First-principles data

Zr4FeN2 (Cmcm), spins ferromagnetic by r2SCAN (remark: doubtful: it includes the strain energy of another functional's geometry) → E_f -1.19 eV atom⁻¹
RhCo3N (Pm-3m) by r2SCAN → E_f 0.02 eV atom⁻¹
titanium nickel silicide TiNiSi2 (Pmn2_1, orthorhombic) by HSE06 → E_f -0.58 eV atom⁻¹
Bi3O4I (P4/mmm, tetragonal) by r2SCAN → E_f -1.28 eV atom⁻¹
PtSeBr (C2/m) by PBEsol (remark: doubtful: it includes the strain energy of another functional's geometry) → E_f -0.32 eV atom⁻¹
Cu5Zn2Al (I4/mmm) by vdW-DF3-opt2 → E_f -0.14 eV atom⁻¹
titanium aluminum nitride TiAlN2 (Cm, monoclinic) by MACE-MPA-0 (machine-learned potential) → E_f -1.39 eV atom⁻¹
BaSrLi2P2 (P-3m1) by HSE06 (remark: doubtful: it includes the strain energy of another functional's geometry) → E_f -1.06 eV atom⁻¹
Au5AsS4 (P-1) by PBEsol → E_f 0.04 eV atom⁻¹
intermetallic Ti5Ir6Al (Immm, orthorhombic) by optB88-vdW (remark: doubtful: it includes the strain energy of another functional's geometry) → E_f -0.94 eV atom⁻¹
intermetallic BaIr2Tl5 (Immm, orthorhombic) by MACE-MPA-0 (machine-learned potential) → E_f 0.05 eV atom⁻¹
V2CS (P63/mmc) by MS-PBEl → E_f -0.70 eV atom⁻¹